Computed values

With r²SCAN, we obtain for FeIn2Si (space group P21/m) a formation energy from the elements of -0.1 eV/atom. Calculations on Hf4NiB (space group P4/mcc) with r²SCAN yield a calculated electronic band gap of 0.0 eV.